Simulation summary

tetragonal Mg7Zr(101) slab in I4/mmm, top layer a half-occupied layer of Mg, then Mg, Mg, Mg and Zr
functional: r2SCAN meta-GGA
vacuum work function: 3.70 eV

TiNiIrPt in Pmmm, (010) surface, ending in NiIr over TiPt
functional: r2SCAN meta-GGA
vacuum work function: 4.73 eV

cubic C4Ta3Ti(100) slab in Pm-3m, top layer TiTaC2, then Ta2C2
functional: r2SCAN meta-GGA
vacuum work function: 3.70 eV

PdAuBi2 in P-3m1, (10-10) surface, ending in Bi over PdAu
functional: r2SCAN meta-GGA
vacuum work function: 4.26 eV

orthorhombic Bi4MgNi2(001) slab in Cmcm, top layer 2 Bi, then MgNi2
functional: r2SCAN+rVV10
vacuum work function: 3.99 eV

L21 Au2InU(100) slab, top layer 2 Au, then UIn
functional: r2SCAN meta-GGA
vacuum work function: 4.57 eV

monoclinic Ni4P4Ti3(10-1) slab in Pm, top layer TiP, then Ti
functional: r2SCAN meta-GGA
vacuum work function: 3.82 eV

CuAl2-type RhZr2(110) slab, top layer Zr, then 2 Rh
functional: r2SCAN meta-GGA
vacuum work function: 3.50 eV